Computed values

At the HSE06 (partly with r²SCAN force constants) + T-matrix level, the As_Ga defect in gallium monophosphide (charge state q = 0) (remark: not checked against measurements; from a small supercell, whose images affect the defect strongly; the force constants are rough) shows a ν_res, lowest resonant scattering frequency of phonons, sharp or broad, from phase shifts of 1.9 THz.
According to r²SCAN ΔSCF on r²SCAN+rVV10 geometries, a surface O atom (bonded to 3 La, and to Al of the adsorbate; 0.3 Å below the adsorbate-free surface's top heavy atom) beside the adsorbed product of the step O-H* + AlMe3 → O-AlMe2* + CH4 on hydroxylated (0001) surface of hexagonal La2O3 with 10.0 OH groups per nm² (adsorbate coverage of 0.83 per nm²) (remark: its lab check passed, but had no case like this; one of several forms of this termination; the surface is metastable, as it has a lower form; the substrate's O line converged slowly; the product may have lower forms) has an initial-state component of the O 1s binding energy shift with respect to the substrate line of -0.14 eV.
According to DD-PBE0 on HSE06 geometries, the S_Si defect in elemental silicon (charge +1, spin 1/2, about Td symmetry, nucleus: S with 4 Si at 2.44 Å, part of the defect, 2.44 Å from the atom with the most spin) (remark: the isotropic part lacks core polarization) has an isotropic ³³S hyperfine constant of 302 MHz and an anisotropic ³³S hyperfine parameter b (A∥ = a + 2b) of 0.00 MHz.
According to binary-encounter-Bethe (BEB) theory on G0W0 levels//ωB97X-D3(BJ), gaseous Ir(CO)(NH3) (name: ammine(carbonyl)iridium) (remark: not checked against measurements) has a peak electron-impact total ionization cross section (TICS) of 15.2 Å² and an electron energy E_max at peak ionization cross section of 71 eV.
At the HSE06 on r²SCAN+rVV10 geometries level, zincblende Al0.75Sc0.25N with 2.08% of the anion sites occupied by As (relaxed lattice parameters and positions (zero stress), one Al36Sc12N47As SQS, no configurational averaging) (remark: not checked against measurements) shows a relative energy with respect to the wurtzite phase of 104.2 meV per formula unit.
According to HSE06 hybrid DFT, the Ga_Zr–V_O center in m-zirconium(IV) oxide (charge +2, spin 1/2, on the O site with 3 Zr at a mean 2.09 Å, about C1 symmetry, nucleus: Zr with 7 O at 2.04 to 2.30 Å, 4.47 Å from the atom with the most spin) (remark: the isotropic part is numerically unsure by about 3 MHz; the isotropic part lacks core polarization) has an isotropic component of the ⁹¹Zr hyperfine tensor of -1.31 MHz.
At the r2SCAN meta-GGA level, B on Si's site with added H near the interface of pseudomorphic Si0.75Ge0.25 on Si(001) (d_int = 0.7 Å (in Si0.75Ge0.25, from interface #1)) (remark: one site in one model; the passivant doesn't stay bonded at the defect; not checked against measurements) shows a hydrogen binding energy (positive when bound, relative to the free atom) for a charge-conserving reaction at q = -1 of 0.46 eV.
At the r2SCAN meta-GGA level, interstitial Rh in amorphous CaMgSi2O6 (charge state q = +1, lowest-energy site per supercell, averaged over supercells) (remark: a learned potential made the glass) shows a Rh Bader charge of 0.54 e and a total spin moment M_tot of 1 μB.